DFT results

compound  space group  system  method  remark  result
cubic NbCo2Cu  Fm-3m, #225  neutral point defect V_Co, relative to the pure elements, supercell of 32 atoms  PBEsol  -  E_f 1.21 eV
monoclinic Sr2Cu2BiSb  C2/m, #12  -  HSEsol  -  calculated energy gap 0.32 eV
tetragonal Fe6CoNi  P4/mmm, #123  -  PBEsol  -  magnetic moment per atom 2.19 μB per atom
monoclinic La2AgP2O (110) surface  C2/m, #12  thickness t = 4.0 Å  r²SCAN+D3(BJ)  -  electron affinity (EA) 2.10 eV
CuAl2-type FeGe2  -  point defect As_Ge, 1/16 substitution  r2SCAN  -  a 5.930 Å; c-axis lattice parameter 4.930 Å; mean dopant–neighbour distance over the 15 closest atoms 2.926 Å; relative change in mean atomic volume 0.432 %
Zr2Pt2Ga  C2/c  -  PET-MAD-S 1.6 (machine-learned potential)  -  min. optical phonon freq. at Γ (imag. as negative) 62.86 1/cm
monoclinic ordered Sn0.5Ge0.5Se0.5Te0.5  Pm, #6  neutral point defect V_Ge, calculated in a cell of 32 atoms  PBEsol  -  average outward displacement of the defect's nearest neighbors 0.416 Å; largest displacement of a host atom 0.416 Å
tetragonal RuRh2Al3  P4/mmm, #123  -  PBEsol+DMFT  -  long-time d-shell moment in the paramagnet (maximum over sites) 0.069 Bohr magnetons; maximum instantaneous local moment of a d shell 1.364 Bohr magnetons
W2Mo2S5Te3  P3m1  As substituting for Te (site 3 of 3), 1 in 9  SevenNet-l3i5+D3(BJ) (machine-learned potential)  -  substitutional energy -0.24 eV
Ta3Cd2  I4/mmm  -  PET-MAD-S 1.6 (machine-learned potential)  doubtful: it relaxed to a cell whose proportions differ from the given one's by over 8%  V/N 19.1 A^3/atom
rhombohedral VTa2NbC4  R-3m, #166  -  PBEsol  -  N(E) within ~0.2 eV of E_F 0.379 states/eV per atom; G_VRH 223.0 GPa; Hill Young's modulus E_H 545.5 GPa; elastic stiffness constant C11 612.7 GPa; elastic stiffness constant C12 174.9 GPa; elastic stiffness constant C13 201.2 GPa
rhombohedral HfW2C2  R-3m, #166  point defect Si_C, 1/14 substitution  PBEsol  -  substitutional energy 2.68 eV